First-principles data

Within one-shot HSE06 on r2SCAN+rVV10 orbitals and geometries, a free-standing (001) slab of tetragonal (P42/nmc) HfO2 with 6 cation layers (indexed on a 3.6 × 3.6 × 5.2 Å cell, with 4 H2O taken up on each face per 25 Å² cell) (remark: the same calculation in r2SCAN+rVV10 missed its lab check; it may have no barrier to the lower form; only metastable) is found to have an E_surf (mean of both faces, relative to the crystal and free H2O at 0 K) of -0.5 J m-2.